Computed values

cerium-doped rutile GeO2 (P42/mnm), 2.08% Ge-site substitution, 7.5×10²⁰ cm⁻³, periodic array of neutral dopants, undoped r2SCAN lattice, site symmetry mmm, no SOC
functional: LAK on r2SCAN geometries
remark: not checked against measurements; another form is close in energy, and other methods may prefer it
mean energy of the lowest Ce f level in the conduction band (above the valence band edge): 3.06 eV
bottom of the lowest Ce f level in the conduction band (above the valence band edge): 3.00 eV
top of the lowest Ce f level in the conduction band (above the valence band edge): 3.13 eV
filling of the lowest Ce f level in the conduction band: 0.0 %
share on Ce of the lowest Ce f level in the conduction band: 97 %